Simulation summary

KSiBO4 in P6_3
functional: G₀W₀@r2SCAN, before the exciton
calculated band gap by G0W0, before the exciton: 8.70 eV

BaGeN2 in Cmce
functional: G₀W₀@r2SCAN, before the exciton
calculated band gap by G0W0, before the exciton: 3.70 eV

NaAlSeCl2 in Ima2
functional: G₀W₀@r2SCAN, before the exciton
calculated band gap by G0W0, before the exciton: 5.89 eV

Rb3MgH5 in I4/mcm
functional: G₀W₀@r2SCAN, before the exciton
calculated band gap by G0W0, before the exciton: 5.67 eV

vacancy-ordered double perovskite cesium chlorostannate
functional: G₀W₀@r2SCAN, before the exciton
calculated band gap by G0W0, before the exciton: 5.47 eV

BaS4O13 in C2/c
functional: G₀W₀@r2SCAN, before the exciton
calculated band gap by G0W0, before the exciton: 9.09 eV

CaHfF6 in Fm-3m
functional: G₀W₀@r2SCAN, before the exciton
calculated band gap by G0W0, before the exciton: 11.93 eV

disodium tin trioxide in C2/c
functional: G₀W₀@r2SCAN, before the exciton
calculated band gap by G0W0, before the exciton: 5.37 eV